Calculated properties

amorphous MoO3 with 4.1 OH per nm² (a model of molybdenum's native oxide), bis(ethylcyclopentadienyl)ruthenium adsorbed on a full inhibitor layer of pyridine (bound by pyridine → C5H4N* + H*; 2.0 per nm²), 1.46 nm² cell; transition-state theory on optB88-vdW//r2SCAN+rVV10 (remark: not checked against measurements; a structure isn't fully relaxed; one patch of a glass that a learned potential made; with estimated vibrations); Arrhenius parameter E$_a$ of molecular desorption at 250 °C 1.22 eV; log10 of the rate constant for non-dissociative desorption in s⁻¹ at 150 °C 3.6; log10 of the rate constant for non-dissociative desorption in s⁻¹ at 250 °C 6.4; log10 of the rate constant for non-dissociative desorption in s⁻¹ at 350 °C 8.3
a-SiO$_2$ slab with 4.1 surface OH per nm², HfCl4 adsorbed on a full inhibitor layer of (dimethylamino)dimethyl(octyl)silane (bound by SiMe2(nOct)(NMe2) + H* → SiC10H23* + C2H7N; 2.8 per nm²), lateral cell area: 1.45 nm²; transition-state theory on ωB97M-V//r2SCAN+rVV10 (remark: not checked against measurements; one patch of a glass that a learned potential made; the slab has a lower form; with estimated vibrations); Arrhenius parameter E$_a$ of molecular desorption at 250 °C 0.63 eV; log10 of the rate constant for non-dissociative desorption in s⁻¹ at 150 °C 9.0; log10 of the rate constant for non-dissociative desorption in s⁻¹ at 250 °C 10.4; log10 of the rate constant for non-dissociative desorption in s⁻¹ at 350 °C 11.4
disordered RuO2 layer on Ru(0001), with 3.8 OH per nm² (a model of ruthenium's native oxide), bis(ethylcyclopentadienyl)ruthenium adsorbed on a full inhibitor layer of pyridine (bound by pyridine → pyridine*; 1.9 per nm²), less one molecule per cell,, 1.57 nm² cell; transition-state theory on r2SCAN+rVV10 (remark: not checked against measurements; one patch of a glass that a learned potential made; with estimated vibrations); Arrhenius parameter E$_a$ of molecular desorption at 250 °C 1.31 eV; log10 of the pre-exponential factor for molecular desorption in s⁻¹ at 250 °C 18.2; log10 of the rate constant for non-dissociative desorption in s⁻¹ at 150 °C 2.6; log10 of the rate constant for non-dissociative desorption in s⁻¹ at 250 °C 5.6; log10 of the rate constant for non-dissociative desorption in s⁻¹ at 350 °C 7.6
a-HfO$_2$ slab with 6.7 surface OH per nm², (cyclopentadienyl)tris(dimethylamido)hafnium adsorbed on a full inhibitor layer of octylphosphonic acid (bound by OctPO3H2 + OH* → PC8H17O3* + H* + H2O; 5.0 per nm²), less one molecule per cell,, lateral cell area: 1.19 nm²; transition-state theory on ωB97M-V//r2SCAN+rVV10 (remark: not checked against measurements; one patch of a glass that a learned potential made; the reference layer relaxed to a lower form; with estimated vibrations); Arrhenius parameter E$_a$ of molecular desorption at 250 °C 0.76 eV; log10 of the rate constant for non-dissociative desorption in s⁻¹ at 150 °C 10.0; log10 of the rate constant for non-dissociative desorption in s⁻¹ at 250 °C 11.8; log10 of the rate constant for non-dissociative desorption in s⁻¹ at 350 °C 12.9
clean Ru(0001), tricarbonyl(trimethylenemethane)ruthenium adsorbed on a full inhibitor layer of pinacolborane (bound by HBpin → BC6H12O2* + ½ H2; 2.5 per nm²), less one molecule per cell,, lateral cell area: 1.57 nm²; transition-state theory on rev-vdW-DF2//r2SCAN+rVV10 (remark: not checked against measurements; with estimated vibrations); Arrhenius parameter E$_a$ of molecular desorption at 250 °C 3.46 eV; log10 of the rate constant for non-dissociative desorption in s⁻¹ at 150 °C -23.0; log10 of the rate constant for non-dissociative desorption in s⁻¹ at 250 °C -15.1; log10 of the rate constant for non-dissociative desorption in s⁻¹ at 350 °C -9.8
clean W(110), WCl5 adsorbed on a full inhibitor layer of butanethiol (bound by BuSH → C4H9S* + ½ H2; 6.1 per nm²), lateral cell area: 1.48 nm²; transition-state theory on rev-vdW-DF2//r2SCAN+rVV10 (remark: not checked against measurements; the adsorbed precursor is ionized, so this holds only at about one per cell; with estimated vibrations); Arrhenius parameter E$_a$ of molecular desorption at 400 °C 0.85 eV; log10 of the rate constant for non-dissociative desorption in s⁻¹ at 250 °C 8.7; log10 of the rate constant for non-dissociative desorption in s⁻¹ at 400 °C 10.6; log10 of the rate constant for non-dissociative desorption in s⁻¹ at 550 °C 11.7
bare TiN(100), TiBr4 adsorbed on a full inhibitor layer of aniline (bound by aniline → C6H6N* + ½ H2; 4.5 per nm²), less one molecule per cell,, 1.78 nm² cell; transition-state theory on optB88-vdW//r2SCAN+rVV10 (remark: not checked against measurements; with estimated vibrations); Arrhenius parameter E$_a$ of molecular desorption at 400 °C 0.62 eV; log10 of the rate constant for non-dissociative desorption in s⁻¹ at 250 °C 10.8; log10 of the rate constant for non-dissociative desorption in s⁻¹ at 400 °C 12.2; log10 of the rate constant for non-dissociative desorption in s⁻¹ at 550 °C 13.0
(2×1)-O/Mo(110) with 1/2 ML of O at 3-fold sites, bis(ethylcyclopentadienyl)ruthenium adsorbed, lateral cell area: 1.12 nm²; transition-state theory on rev-vdW-DF2//r2SCAN+rVV10 (remark: not checked against measurements); Arrhenius parameter E$_a$ of molecular desorption at 250 °C 0.84 eV; log10 of the rate constant for non-dissociative desorption in s⁻¹ at 150 °C 7.4; log10 of the rate constant for non-dissociative desorption in s⁻¹ at 250 °C 9.3; log10 of the rate constant for non-dissociative desorption in s⁻¹ at 350 °C 10.6; log10 of the rate constant for non-dissociative desorption in s⁻¹ at 450 °C 11.5